| Formula | Space group | System | Theory | Remark | Result |
|---|---|---|---|---|---|
| HfZrO4 | Pc | Mg on Hf's site next to Sr on Hf's site, polar orthorhombic phase, Hf and Zr in alternate (001) planes, charge -1, spin 1/2, about C1 symmetry, nucleus: Hf with 7 O at 2.05 to 2.27 Å, 4.56 Å from the atom with the most spin | DD-PBE0 on HSE06 geometries | this charge is never the stable one; the isotropic part lacks core polarization | isotropic hyperfine coupling constant of ¹⁷⁷Hf 0.74 MHz; ¹⁷⁷Hf dipolar HFC A_dip (A∥ = A_iso + 2A_dip) 0.22 MHz |
| (101) face of alpha-cristobalite (SiO2) bearing 4.9 silicon-bonded CH3 groups per square nanometer | - | F atom (in CHF2; bonded to C; one of 2 alike) of reacted CF2 (turned into CHF2 (with H from the slab, on C)), coverage 0.61 per nm² | r2SCAN+rVV10 | other products may be lower | r(F-C) 1.37 angstrom; perpendicular height above the outermost heavy atom of the adsorbate-free substrate 1.7 angstrom |
| (100) face of β-ZrF4 | - | ligand transfer F* + TiBr4 → Br* + TiFBr3, which hands Br to a top Zr atom (originally bonded to 6 F), 1.54 nm² cell | RPBE//r2SCAN+rVV10 | not checked against measurements | binding energy of the reactant on the surface before reaction (negative if bound) 0.90 eV; reaction energy from the separated reactants to the separated products 0.20 eV; final-state energy before desorption, relative to the separated reactants 1.10 eV; energy change on desorption of the gaseous product -0.90 eV |
| adsorbate-free Ag(111) surface | - | ordered monolayer of the thiol C11H25NS (R-SH → RS* + ½ H2, R = 11-aminoundecyl), 4.63 molecules per nm², 1 per cell | BEEF-vdW on rev-vdW-DF2 geometries | not checked against measurements | φ (uncoated substrate) 4.65 eV |